Simulation summary

Compound, Symmetry, Case, Functional, Remark, Result
cubic Ca3AsCl3, Pm-3m, "O incorporated on the Cl sublattice (O_Cl), sublattice concentration 1/12", DFT-PBEsol, doubtful, total spin moment per cell 0.289 Bohr magnetons; largest local magnetic moment (spin contribution) 0.024 Bohr magnetons
4H-SiC, -, "N incorporated on the C sublattice (N_C) (site 2 of 2), sublattice concentration 1/16", DFT-PBE, doubtful, total spin moment per cell 0.186 Bohr magnetons; largest local magnetic moment (spin contribution) 0.011 Bohr magnetons
cubic SrTiO3, Pm-3m, "Ga substituting for Ti, 1 in 8", r²SCAN+D3(BJ)-ATM, doubtful, total spin moment per cell 0.333 Bohr magnetons; largest local magnetic moment (spin contribution) 0.030 Bohr magnetons
rhombohedral Ca2SiCO6, R32, "Na incorporated on the Ca sublattice (Na_Ca), Na doping level: 25%", DFT (LDA), -, total spin moment per cell 1 Bohr magnetons; largest local magnetic moment (spin contribution) 0.127 Bohr magnetons
orthorhombic NbVO4, Imm2, "F incorporated on the O sublattice (F_O) (next to 1 Nb and 2 V), F doping level: 12.5%", vdW-DF-cx, -, total spin moment per cell 4.754 Bohr magnetons; largest local magnetic moment (spin contribution) 1.839 Bohr magnetons
chalcopyrite CuInS2, I-42d, "Mn substituting for Cu, 1 in 8", revPBE, "doubtful: the moment doesn't fit the electron count, so bands are partly filled on this k-mesh", total spin moment per cell 4.562 Bohr magnetons; largest local magnetic moment (spin contribution) 4.135 Bohr magnetons
orthorhombic HfLiKN2, Pmm2, "neutral vacancy on the Hf sublattice (V_Hf), 30-atom simulation cell", DFT-PBE, -, total spin moment per cell 3.998 Bohr magnetons; largest local magnetic moment (spin contribution) 0.391 Bohr magnetons
monoclinic ordered In0.4Al0.6P, Cm, "neutral vacancy on the Al sublattice (V_Al) (site 1 of 2), 30-atom simulation cell", DFT-PBEsol, "doubtful: the moment doesn't fit the electron count, so bands are partly filled on this k-mesh", total spin moment per cell 0.883 Bohr magnetons; largest local magnetic moment (spin contribution) 0.119 Bohr magnetons
cubic Co4NbTi, F-43m, "neutral H interstitial (H_i), 24-atom simulation cell", DFT-PBE, doubtful, total spin moment per cell 5.841 Bohr magnetons
proustite (Ag3AsS3), -, "Si incorporated on the As sublattice (Si_As), sublattice concentration 1/4", DFT-PBE, -, total spin moment per cell 0.903 Bohr magnetons; largest local magnetic moment (spin contribution) 0.266 Bohr magnetons
MgSc2Se4, I41/amd, "Cl substituting for Se, 1 in 16", PBE0, doubtful, total spin moment per cell 0.499 Bohr magnetons; largest local magnetic moment (spin contribution) 0.053 Bohr magnetons
SnSi3C4, P-43m, "Ga substituting for Si, 1 in 12", HSEsol, doubtful, total spin moment per cell 0.000 Bohr magnetons; largest local magnetic moment (spin contribution) 0.000 Bohr magnetons